Calculated properties

Formula, System, Theory, Remark, Result
amorphous InGaZnO₄ with a low mass density of 5.53 g cm⁻³, "In atom (bonded to 4 O; to 5 O without the defect; 2.60 Å from the defect) at an O vacancy (charge 0; the missing O was bonded to 3 In and 1 Ga; nearest metals In at 1.7 Å, Ga at 1.8 Å, In at 2.4 Å, In at 2.6 Å and Zn at 3.3 Å)", r²SCAN, not checked against measurements; a learned potential made the glass; with the core hole its sign may differ, initial-state In 1s core-level binding energy shift relative to the In average in the defect-free film 0.22 eV; initial-state In 1s core-level binding energy shift relative to the same atom in the defect-free structure 0.10 eV
bare Ru(0001), "reaction HfCp(NMe2)3 → C11H22HfN3* + H* (by C-H scission; HfCp(NMe2)3 = (cyclopentadienyl)tris(dimethylamido)hafnium) at a full inhibitor layer of C6H6 (bound by C6H6 → C6H6*; 2.5 per nm²), less one molecule per cell,, 1.57 nm² cell, gas at 10 Pa", transition-state theory on rev-vdW-DF2//r2SCAN+rVV10, "not checked against measurements; an unconfirmed saddle; the inhibitors move aside, over an unknown barrier; with estimated vibrations", activation energy for reaction out of the adsorbed state from the Arrhenius equation at 250 °C 0.77 eV; log10 of the rate constant from the adsorbed state in s⁻¹ at 250 °C 5.7; log10 of the rate constant of the reverse reaction in s⁻¹ at 250 °C 5.7; log10 of the reactive sticking probability at 250 °C -4.2